First-principles data

* Co4PdSe8 (I-4m2), Fe substituting for Co, 1 in 8: DFT-LDA (remark: doubtful: it includes the strain energy of another functional's geometry) energy of substitution 0.22 eV